{"formula": "amorphous InGaZnO4 (cooled at 270 K/ps)", "case": "O atom (bonded to 2 In and 2 Zn; 2.89 Å from the defect) at an O vacancy holding two H (charge +2; as one H on metal and a hydroxyl; the missing O was bonded to 2 Ga and 1 Zn; nearest metals Ga at 1.8 Å, Zn at 1.9 Å, Ga at 2.4 Å, In at 2.8 Å and Zn at 3.6 Å)", "xc": "LAK on r2SCAN geometries", "remark": "such values missed their lab check; a learned potential made the glass; includes a lasting rearrangement of the glass", "oxygen-17 quadrupolar coupling C_Q [MHz]": 1.25}